We ran DFT-PBEsol on Na2PO8Cl (space group P3, No. 143) and found that its volume is 26 Å³/atom.
We ran SevenNet-0 (machine-learned potential) on MgScYO4 (space group Aem2) and found that its volume is 12 Å³/atom.